Computed values

Task: estimate the rev-vdW-DF2 result for AlHF₂* → AlF₂* + H* on the Al-terminated RuAl(100) surface (remark: this method missed its lab check).
Answer: reaction barrier measured from the adsorbed reactant 1.13 eV and apparent activation energy relative to the gas-phase reactant -1.30 eV

Task: estimate the r²SCAN+rVV10//rev-vdW-DF2 result for the surface reaction MoOBr_ads → MoO_ads + Br_ads on single-crystal Mo(111) (remark: the same calculation in rev-vdW-DF2 missed its lab check).
Answer: reaction barrier measured from the adsorbed reactant 0.38 eV

Task: estimate the RPBE//rev-vdW-DF2 result for the reaction CHNH* → CNH* + H* on Si-terminated ZrSi2(021) (axes c < a < b).
Answer: reaction barrier measured from the adsorbed reactant 1.18 eV

Task: estimate the optB88-vdW//rev-vdW-DF2 result for the dissociation step *Rh(CO)₂ → *Rh(CO) + *CO on the (111) facet of Rh (remark: the same calculation in rev-vdW-DF2 missed its lab check).
Answer: reaction barrier measured from the adsorbed reactant 0.24 eV